Simulation summary

Q: What does optB86b-vdW give for the AbbA AbbA stacking of a parallel GaSe bilayer (under a vertical pressure of 1 GPa, sites lettered from the bottom, anions in capitals) (remark: not checked against measurements; sensitive to the choice of valence shells)?
A: The energy (enthalpy) relative to AbbA BccB stacking is 119.42 meV per unit cell and the interlayer spacing between the facing atomic planes is 3.663 Å.